Computed values

Crystal, Space group, System, Method, Result
tetragonal Pt2Si, No. 139, (001) surface, the study of adsorption in HSE06 (starting from r2SCAN's structures), HSE06 adsorption energy of H -0.60 eV
orthorhombic HfGe, No. 62, (410) surface, the study of adsorption in HSE06 (starting from r2SCAN's structures), HSE06 adsorption energy of H -0.29 eV; HSE06 adsorption energy of N -0.68 eV; HSE06 adsorption energy of H relative to that of N 0.40 eV